| Compound | Case | Functional | Remark | Result |
|---|---|---|---|---|
| bare alpha-Al2O3 (0001) | surface Al atom (bonded to 3 O, and to O of the adsorbate; 0.3 Å above the adsorbate-free surface's top heavy atom) beside intact adsorbed acetylacetone (enol), adsorbed at an areal density of 0.73/nm² | r2SCAN ΔSCF on r2SCAN+rVV10 geometries | at best metastable, as a reacted form is lower | ΔBE(Al 2p3/2) vs. the substrate peak -0.07 eV; initial-state component of the Al 2p3/2 binding energy shift with respect to the substrate line -0.43 eV; ΔBE_final(Al 2p3/2) vs. substrate peak 0.36 eV |
| clean NiAl(110) | Al atom (bonded to 3 C, and to 2 Ni and Al of the surface) of intact adsorbed AlEt3, adsorbed at an areal density of 1.08/nm² | RPBE ΔSCF on r2SCAN+rVV10 geometries | its lab check passed, but had no case like this | ΔBE(Al 2p3/2) vs. the substrate peak -0.12 eV |